Computed values

PBE0 gives trigonal ScAgSe<sub>2</sub> (P-3m1) a theoretical widest gap near the Fermi level of 2.177 eV and a theoretical gap between filled and empty levels of 2.177 eV.

MS1 gives Hf2Ni4ZnAl (P-3m1) a density of states within about 0.4 eV of the Fermi level of 0.577 states/eV per atom.

HSE06 predicts that a neutral In vacancy in hexagonal Ca<sub>3</sub>Mg<sub>3</sub>In<sub>2</sub> (P-62m) (24-site supercell) has a density of states within about 0.4 eV of the Fermi level of 0.546 states/eV per atom.

HSE06 predicts that a (100)-oriented tetragonal Co<sub>2</sub>NiB surface (I-4) (slab thickness = 8.4 Å) has a density of states within about 0.2 eV of the Fermi level of 0.180 states/eV per atom, a spin polarisation near the Fermi level of 26.90 % and a largest spin moment on one atom of 2.094 μB.

HSE06 predicts that a (110)-oriented tetragonal Pb<sub>3</sub>Sn<sub>2</sub>S<sub>3</sub>Se<sub>2</sub> surface (I4mm) (slab thickness = 11.8 Å) has an ionization potential of 4.67 eV.

r2SCAN predicts that a Ga-on-Ge substitution in cubic SnGe<sub>4</sub>SiN<sub>8</sub> (F-43m) (Ga doping level: 6.25%) has a lattice constant a of 8.303 Å, a mean distance from the doped site to its 6 nearest neighbours of 2.059 Å and a change in volume per atom of 0.259 %.

PET-OMat-S (machine-learned potential) gives tetragonal Co<sub>2</sub>NiGa<sub>3</sub> (P4/mmm) a lowest optical phonon at the zone centre (negative if imaginary) of 104.5 cm⁻¹.

r2SCAN+D3(BJ)-ATM predicts that a Sc-on-In substitution in tetragonal InAl<sub>2</sub>BN<sub>4</sub> (P-42m) (site fraction 1/8) (remark: doubtful: it includes the strain energy of another functional's geometry) has a substitution energy of -3.15 eV.